[HSE06 (partly with r2SCAN force constants) + T-matrix and Boltzmann transport] 4H-SiC, P in an interstitial position (P_i), 4H host, orientation-averaged, 1×10²⁰ defects per cm³ in charge state +3, scattering by free electrons and holes omitted (remark: the same calculation in r2SCAN missed its lab check on dopants that give free carriers; the defect's scattering is probably a little low; from a small supercell, whose images affect the defect strongly): lattice contribution to the thermal conductivity at 200 K = 487 W m-1 K-1, lattice contribution to the thermal conductivity at 400 K = 184 W m-1 K-1, lattice contribution to the thermal conductivity at 600 K = 119 W m-1 K-1
[r2SCAN + T-matrix and Boltzmann transport] diamond (C), Na substitutional (Na_C), charge q = 0, 2S = 3, n_def = 1×10²⁰ cm⁻³ (remark: this method missed its lab check; leaves out scattering by the defect's spin or reorientation; rough, as a distortion around the defect is nearly unstable): lattice contribution to the thermal conductivity at 200 K = 608 W m-1 K-1, lattice contribution to the thermal conductivity at 400 K = 482 W m-1 K-1, lattice contribution to the thermal conductivity at 600 K = 416 W m-1 K-1
[HSE06 (partly with r2SCAN force constants) + T-matrix and Boltzmann transport] alpha-Al2O3, Li in an interstitial position (Li_i), q = +1, defect density 1×10²⁰ cm⁻³, without phonon-carrier scattering, orientational average (remark: the same calculation in r2SCAN missed its lab check on dopants that give free carriers; the defect's scattering is probably a little low): lattice contribution to the thermal conductivity at 200 K = 64.2 W m-1 K-1, lattice contribution to the thermal conductivity at 400 K = 24.2 W m-1 K-1, lattice contribution to the thermal conductivity at 600 K = 15.6 W m-1 K-1
[r2SCAN + T-matrix and Boltzmann transport] Ge, Te substitutional (Te_Ge), q = +2, defect density 1×10²⁰ cm⁻³, without phonon-carrier scattering (remark: this method missed its lab check on dopants that give free carriers): lattice contribution to the thermal conductivity at 200 K = 62.9 W m-1 K-1, lattice contribution to the thermal conductivity at 400 K = 33.6 W m-1 K-1, lattice contribution to the thermal conductivity at 600 K = 23.0 W m-1 K-1